DFT results

[optB88-vdW] rhombohedral MoS2, two-dimensional structure, 3-layer: theoretical smallest valence-to-conduction band gap at the same k-point = 1.533 eV
[optB88-vdW] NbMoN2 (P-6m2) (remark: doubtful): density of electronic states g(E) within roughly 0.4 eV on either side of the Fermi level = 0.475 states/eV per atom
[DFT-r2SCAN] TiTaSi4 (#12), (100) surface plane, thickness t = 13.6 Å: work function Φ = 4.4 eV
[HSEsol] Al3NPAs (P3m1), (11-20) surface, 5.5 Å film: theoretical electronic band gap = 1.4 eV
[SevenNet-0 (machine-learned potential)] Ca6MnN5 (P63/mcm), neutral Ca interstitial, 24-atom cell, from the pure elements: formation enthalpy = 1.6 eV
[DFT-PBE] orthorhombic Bi2Se3, (001) surface plane, thickness t = 17.1 Å: γ_surf = 0.2 J/m^2
[DFT-PBEsol] BAlP2 (#160), (11-20) surface plane, thickness t = 5.3 Å: theoretical smallest valence-to-conduction band gap at the same k-point = 0.811 eV
[DFT-PBEsol] MgPb (Pmma), (001) surface, 10.7 Å film: mean nearest-neighbour distance = 3.149 Å, distance between the top and bottom atomic planes of the slab = 7.928 Å, shortest interatomic contact = 3.125 Å
[DFT-PBE] ScInN2 (#5), Sn incorporated on the Sc sublattice (Sn_Sc) (site 1 of 3), substitution level 1/9: a = 5.685 Å, lattice parameter b = 9.829 Å, lattice parameter c = 5.687 Å, volumetric strain based on volume per atom = 1.348 %
[DFT-HSE06] PbSn2SSe2 (#164), (10-10) surface plane, thickness t = 14.5 Å: EA = 4.1 eV
[DFT-PBE] NiCr2Te4 (#12), (001) surface plane, thickness t = 17.9 Å: mean nearest-neighbour distance = 2.642 Å, distance between the top and bottom atomic planes of the slab = 17.02 Å, shortest interatomic contact = 2.560 Å
[DFT-PBE] ZrTaVSi6 (#3): formation enthalpy = -0.5 eV atom⁻¹
[HSE06@PBE] ZrSSe (#156), two-dimensional structure, 5-layer (remark: doubtful): ionization energy = 6.2 eV
[BLYP] WIr3O8 (#71): density of electronic states g(E) within roughly 0.4 eV on either side of the Fermi level = 0.465 states/eV per atom
[DFT-r2SCAN] LiBiO3 (#148): formation enthalpy = -1.3 eV atom⁻¹
[r²SCAN+D3(BJ)] ZrTiO4 (#12), (110) surface plane, thickness t = 3.7 Å: EA = 3.4 eV
[DFT-PBEsol] Hf2Ti2CN3 (#160), neutral Ti vacancy defect (v_Ti) (next to 3 C and 3 N), 32-atom supercell, referenced to the pure elements: formation enthalpy = 5.7 eV
[DFT-r2SCAN] KCl (Immm), under -1% of biaxial strain in the (110) plane: theoretical widest band gap in the vicinity of the Fermi level = 5.872 eV, theoretical electronic gap between occupied and empty levels = 5.872 eV; vs lab value: unstrained KCl (rocksalt, Fm-3m): band gap 8.4 eV
[DFT-r2SCAN] Ti2CoIrSb2 (P-4m2): excess enthalpy over a mechanical mixture of F-43m TiCoSb and F-43m TiIrSb = 19.64 meV per atom
[DFT-PBE] HfTiSi2 (#26), (010) surface plane, thickness t = 15.4 Å: density of electronic states g(E) within roughly 0.2 eV on either side of the Fermi level = 0.608 states/eV per atom
[DFT-PBEsol] Mo2SeSTe2, two-dimensional structure: a = 3.346 Å, mean nearest-neighbour distance = 2.521 Å, separation of the outermost nuclei along the surface normal = 3.526 Å, mean Se–neighbor distance (3 nearest neighbors) = 2.535 Å, mean S–neighbor distance (3 nearest neighbors) = 2.405 Å
[PBEsol+D3] GaSe, two-dimensional structure: EA = 3.9 eV
[DFT-PBE] CdO, (110) slab, ~14 Å thick, outermost Cd replaced by Mg: ionization energy = 5.1 eV
[DFT-r2SCAN] PtNiGe2 (#31), (100) surface plane, thickness t = 5.4 Å: density of electronic states g(E) within roughly 0.2 eV on either side of the Fermi level = 0.523 states/eV per atom